Computed values

| Compound | Symmetry | Case | Functional | Remark | Result |
|---|---|---|---|---|---|
| AgIn2Br7 | R-3m | - | vdW-DF-cx | - | volume 29 Å³/atom |
| Ga$_2$RuHf | #63 | - | SevenNet-0 (machine-learned potential) | doubtful: it relaxed to a cell whose proportions differ from the given one's by over 8% | formation energy -0.5 eV/atom |
| C3H9ClPb | P21/m | at 4 GPa | GLLB-SC | - | theoretical band gap 6.1 eV |
| BaCaZr2O6 | Amm2, #38 | - | r²SCAN | - | density 5.215 g/cm³; mean distance to the nearest neighbour 2.162 Å; lattice constant a 8.299 Å; lattice constant b 5.863 Å; lattice constant c 5.965 Å; mean distance from the Zr site to its 6 nearest neighbours 2.092 Å |
| CuPdHf | #107 | under biaxial strain of -0.5% in the (110) plane | r²SCAN | - | lattice constant a 3.375 Å; lattice constant c 8.318 Å; density 12.21 g/cm³; mean distance to the nearest neighbour 2.749 Å; shortest distance from Hf to its first shell of neighbours 2.753 Å; longest distance from Hf to its first shell of neighbours 2.772 Å |
| Ni$_2$Co$_3$V | #12 | - | GGA-PBEsol | doubtful | volume 11 Å³/atom |
| W$_2$ZrHfC$_2$N$_2$ | #12 | - | r²SCAN | - | density 12.63 g/cm³; mean distance to the nearest neighbour 2.134 Å; lattice constant a 20.87 Å; lattice constant b 3.160 Å; lattice constant c 5.513 Å; β of the conventional cell 94.31 ° |
| Al$_4$CuCo$_3$ | #10 | - | PET-OMat-S (machine-learned potential) | - | bulk modulus 149 GPa |